Calculated properties

dehydroxylated α-quartz SiO2(0001) with a siloxane-bridge termination, band of the Si-N stretch of N bonded to two C and Si (mixed with the symmetric N-C stretch of CH3 bonded to N; motion of the slab's own bonds; one mode per cell) at the reacting site after the step SiMe3(NMe2) → SiMe3* + NMe2*, simulation cell of 1.4 nm²
functional: r2SCAN+rVV10
remark: the product may have lower forms; less sure, as it couples to atoms that were held
participation of the named motion in the band: 44 %